Within HSE06, N on O's site next to a vacancy of O in InGaZnO4 (P2/m) (Ga and Zn ordered in rows, charge 0, spin 1/2, on the O site with 2 Ga and 2 Zn at a mean 1.99 Å and the O site with 2 Ga and 2 Zn at a mean 2.03 Å, about C1 symmetry, nucleus: Zn with 4 O at 1.96 to 2.17 Å, 3.32 Å from the atom with the most spin) (remark: this charge is never the stable one; the isotropic part lacks core polarization) is found to have a smallest-magnitude principal value of the ⁶⁷Zn hyperfine tensor of 82.0 MHz, a ⁶⁷Zn principal hyperfine coupling constant (intermediate in magnitude) of 84.4 MHz and a principal component of A(⁶⁷Zn) with the largest absolute value of 96.5 MHz.

Within HSE06, a Va_Zn-F_O pair in zinc(II) oxide (charge +1, spin 1, about Cs symmetry, nucleus: Zn with 4 O at 1.94 to 2.00 Å, 2.0 Å from the atom with the most spin, mean of 2 alike) (remark: the isotropic part lacks core polarization) is found to have a smallest-magnitude principal value of the ⁶⁷Zn hyperfine tensor of -8.11 MHz, a ⁶⁷Zn principal hyperfine coupling constant (intermediate in magnitude) of -8.83 MHz and a principal component of A(⁶⁷Zn) with the largest absolute value of -11.1 MHz.